First-principles data

Nb at the (21-31) twin boundary in hcp Ru, one solute atom per 0.93 nm²; DFT (PBEsol) (remark: the same calculation in r2SCAN missed its lab check); segregation energy from a substitutional site in bulk Ru (negative if bound) (most stable site) -0.73 eV